Simulation summary

NdOs3IrSb12 in R-3, (13-41) surface by r2SCAN (remark: may be polar) => specific surface energy 1.14 J/m2
tetragonal TlLiNaSb in P4/nmm, (0 0 1) surface plane by r2SCAN => specific surface energy 0.40 J/m2
trigonal calcium digermanide in P-3m1, (01-11) surface plane by r2SCAN => specific surface energy 0.64 J/m2
monoclinic TaAgCs2Te4 in C2, (0 1 0) surface plane by r2SCAN+rVV10 => specific surface energy 0.16 J/m2
Ba2Hg(BO3)2 in Pnnm, (101) surface by r2SCAN => specific surface energy 0.27 J/m2
tetragonal Be6Ni2Si in I41/amd, (1 1 2) surface plane, NSP calculation by r2SCAN => specific surface energy 2.12 J/m2
orthorhombic Zn3Y in Pnma, (1 0 1) surface plane by r2SCAN => specific surface energy 1.34 J/m2
monoclinic Rb3Ge2Br7 in P21/c, (0 2 1) surface plane by r2SCAN+rVV10 => specific surface energy 0.22 J/m2